formula & symmetry & system & method & remark & result \\
\hline
hexagonal Y6CoBiSb & #174 & +3% biaxial strain in the (10-10) plane & optB88-vdW & doubtful: the average over energy may be far from the value at the Fermi level itself, and can even change the other way & N(E) within ~0.2 eV of E_F 1.288 states/eV per atom \\
cubic YRu & #221 & -0.75% uniaxial strain along [111] & DFT (PBEsol) & - & N(E) within ~0.2 eV of E_F 0.892 states/eV per atom; average Fermi velocity 5.429 10⁵ m/s; energy difference ΔE with respect to the unstrained lattice 0.311 meV/atom; uniaxial tensile stress (negative in compression) -0.733 GPa \\
monoclinic RhCo2Cu2Al5 & #12 & - & r2SCAN meta-GGA & - & N(E) within ~0.2 eV of E_F 0.452 states/eV per atom \\
tetragonal Pd5Al & #123 & - & BEEF-vdW & - & N(E) within ~0.2 eV of E_F 1.144 states/eV per atom \\
Cd4GeTe5 & R-3m & on the lattice of Cd4SnTe5 & r2SCAN meta-GGA & - & N(E) within ~0.2 eV of E_F 0.226 states/eV per atom \\
cubic Cs2TaBr6 & #225 & - & DFT (PBEsol) & - & N(E) within ~0.2 eV of E_F 1.014 states/eV per atom \\
monoclinic RuCuAl4 & #12 & +1.5% uniaxial strain along [100] & MS-B86bl & - & N(E) within ~0.2 eV of E_F 0.227 states/eV per atom \\
TaW5Mo & Fmm2 & -1.5% biaxial strain in the (001) plane & r2SCAN meta-GGA & - & N(E) within ~0.2 eV of E_F 0.395 states/eV per atom; ⟨σ_∥⟩ (tension positive) -8.172 GPa \\
Co2AuSn & P4/mmm & +2% biaxial strain in the (100) plane, other dimensions held & DFT-LDA & - & N(E) within ~0.2 eV of E_F 0.963 states/eV per atom; average Fermi velocity 1.813 10⁵ m/s; spin polarization around the Fermi energy -64.69 %; largest on-site spin moment 0.617 Bohr magnetons; energy difference ΔE with respect to the unstrained lattice 14.32 meV/atom; ⟨σ_∥⟩ (tension positive) 8.130 GPa \\
tetragonal MgHfPtZn & #131 & - & DFT (PBEsol) & - & N(E) within ~0.2 eV of E_F 0.462 states/eV per atom \\
tetragonal ordered Nb2W2.5Mo0.5 & #123 & - & rSCAN & - & N(E) within ~0.2 eV of E_F 0.492 states/eV per atom \\
TiNb3CN3 & R3m & -4.5% biaxial strain in the (10-10) plane & r²SCAN+rVV10 & - & N(E) within ~0.2 eV of E_F 0.355 states/eV per atom \\